Simulation summary

compound & case & functional & remark & ⁶⁷Zn NMR quadrupolar coupling parameter C_Q [MHz] \\
\hline
amorphous InGaZnO$_4$ & Zn atom (bonded to 4 O at 1.89 to 2.14 Å), non-defective cell, melt-quench realization 6 & r2SCAN with semicore states & such values missed their lab check; a learned potential made the glass & 20.9 \\